ordered Mg$_{0.25}$Zn$_{0.75}$O (P-43m, No. 215)
functional: LDA
mixing energy relative to ZnO and MgO in the F-43m structure: -8.892 meV atom⁻¹

ordered Mg$_{0.75}$Zn$_{0.25}$O (P-43m, No. 215)
functional: r2SCAN
mixing energy relative to ZnO and MgO in the F-43m structure: -9.026 meV atom⁻¹